Calculated properties

Ba3NiO4 (space group R3c) was studied in r2SCAN+U, where its formation enthalpy equals -2.40 eV atom⁻¹. La1 Pt2 Si2 (space group I4/mmm) was studied in DFT (r2SCAN), where its formation enthalpy equals -1.09 eV atom⁻¹. Within r2SCAN+rVV10, potassium dititanate (space group C2/m) is found to have a formation enthalpy of -2.95 eV atom⁻¹. Within r2SCAN+U, MnCrIr2O5F3 (space group P21/c) is found to have a formation enthalpy of -1.90 eV atom⁻¹.